DFT results

[HISS] oxygen vacancy with incorporated fluorine near the interface between amorphous La2O3 and the amorphous SiO2 beneath it, 1.8 angstroms inside the La2O3 (amorphous) from interface 1 (remark: one site in one model; the glass itself may hold the carrier; includes a wider rearrangement of the stack; the same calculation in HSE06 missed its lab check): trap energy E_T − E_V for the +1/-1 transition, with respect to the a-La2O3 valence band = 4.88 eV